{"formula": "Fe-Co-Ni compound Fe2Co5Ni5", "sg": "C2/m", "xc": "r²SCAN", "γ (most stable face and termination) [J m-2]": 2.25, "work function of the most stable termination of the lowest-energy surface [eV]": 4.92}
{"formula": "K2NiF4-type Ba2RuO4", "sg": "I4/mmm", "case": "neutral oxygen vacancy (V_O), under oxygen-rich conditions", "xc": "r²SCAN", "formation enthalpy [eV]": 3.74}
{"formula": "Ba-Pd-Au compound BaPd3Au2", "sg": "Cmmm", "case": "(041) face", "xc": "r²SCAN", "surface energy [J m-2]": 1.11}
{"formula": "Tm-Ag-Pb compound TmAgPb", "sg": "P-62m", "case": "(20-21) face", "xc": "r²SCAN", "surface energy [J m-2]": 0.96}